Simulation summary

half-Heusler NiTiGe (space group F4̄3m, #216); PW91; electron effective mass: 0.92 m_0
Mg₂BaS₃ (space group Cmcm, #63); PBE; electron effective mass: 0.33 m_0
La₂Si₂O₇ (space group P2₁/m, #11), +0.5% equibiaxial strain in (001); PBEsol (remark: doubtful: two programs disagree under PBEsol); electron effective mass: 0.72 m_0
CdBaAsF (space group P4/nmm, #129), +2% uniaxial deformation along [001]; PBEsol; electron effective mass: 0.25 m_0
BaSrTi2O6 (space group P4/mmm), -0.5% uniaxial strain along [001]; r2SCAN+D3(BJ); electron effective mass: 0.62 m_0
BiLiO₃ (space group R3̄, #148); PBEsol; electron effective mass: 0.36 m_0
In₃P₂As (space group Imm2, #44); PBEsol (remark: doubtful: the gap is so narrow that the bands may be inverted); electron effective mass: 0.02 m_0
Nb₂Pd₃Se₈ (space group Pbam, #55); PBEsol; electron effective mass: 0.48 m_0
Sn₄S₇Se (space group P3m1, #156); PBE+D3(BJ); electron effective mass: 0.35 m_0
Ge₃SSeTe (space group P3m1, #156); LDA (remark: doubtful: the gap is so narrow that the bands may be inverted); electron effective mass: 0.11 m_0
cristobalite-like BPO₄; PBE; electron effective mass: 0.59 m_0
LaYAl2O6 (space group I-42m), +1% biaxial strain in the (100) plane; r2SCAN+D3(BJ); electron effective mass: 0.63 m_0
SnTiSr₂O₆ (space group Fm3̄m, #225), +2% equibiaxial strain in (001); PBEsol; electron effective mass: 2.38 m_0
SnGeSi₂O₈ (space group P3, #143); PBE+D3; electron effective mass: 0.63 m_0
Al₂GaSb₃ (space group I4̄m2, #119), -1% uniaxial deformation along [001]; PBE; electron effective mass: 0.08 m_0
Ge₂N₂O (space group Cmc2₁, #36); LDA; electron effective mass: 0.33 m_0
Al2PAs (space group P3m1), +2.4% shear strain between [1-100] and [0001]; LDA (remark: doubtful); electron effective mass: 0.32 m_0
Al₃Ga₃PSb₅ (space group P3m1, #156); PBE (remark: doubtful: the gap is so narrow that the bands may be inverted); electron effective mass: 0.14 m_0
BiCrO3 (space group R32); PBE; electron effective mass: 1.31 m_0
Si5GeN8 (space group Pm), +3% biaxial strain in the (001) plane, other dimensions held; r2SCAN; electron effective mass: 0.42 m_0
AuNa₄KSb₂ (space group R3̄m, #166); PBEsol; electron effective mass: 0.51 m_0
Rb₄Si₂GeCS₂ (space group Cm, #8), +2.4% [100] uniaxial strain, lateral dimensions fixed; PBEsol+D3(BJ); electron effective mass: 0.60 m_0
Ti₃ZrO₈ (space group P4̄m2, #115), -2.4% equibiaxial strain in (110); PBE; electron effective mass: 0.67 m_0
NbTaNa₂O₆ (space group R3, #146), applied [11̄00]–[0001] shear of +1.5%; PBEsol (remark: doubtful: the k-points may have missed a band edge, or a crossing of bands); electron effective mass: 2.76 m_0
Ag₃AsSe₃ (space group R3c, #161); SCAN (remark: doubtful); electron effective mass: 0.37 m_0
MgTiO3 (space group C2/m), +2% biaxial strain in the (001) plane; rSCAN; electron effective mass: 4.92 m_0
Ga₃In₅Se₅S₃ (space group Pm, #6); PBE+D3; electron effective mass: 0.09 m_0
14H-SiC, +1.5% equibiaxial strain in (101̄0), other strain components zero; r2SCAN; electron effective mass: 0.46 m_0 [experimental value: unstrained SiC (α, P63mc): electron mass = 0.6 m_e (averaged effective mass)]
SnZn₂GeO₆ (space group R3, #146), +3% [0001] uniaxial strain, lateral dimensions fixed; PBEsol; electron effective mass: 0.18 m_0
ScGe₂SbTe₅ (space group P3m1, #156), +1.5% equibiaxial strain in (0001), other strain components zero; r2SCAN; electron effective mass: 0.41 m_0
PdK₂Cl₄ (space group P4/mmm, #123); optB88-vdW (remark: doubtful); electron effective mass: 1.25 m_0
GaCu₂ScO₄ (space group P3̄m1, #164), pressure: 6 GPa; PBEsol; electron effective mass: 0.48 m_0